DFT results

Compound & Symmetry & Method & Incompressibility [GPa] \\
\hline
MgPTe3 & R-3 & r2SCAN+rVV10 & 24 \\
Ba3Mo2O8 & C2 & r2SCAN+U & 58 \\
Ca5Rh2Sn & I4/mcm & r2SCAN meta-GGA & 41 \\
Pd5CuAl4 & P4/mmm & r2SCAN meta-GGA & 172 \\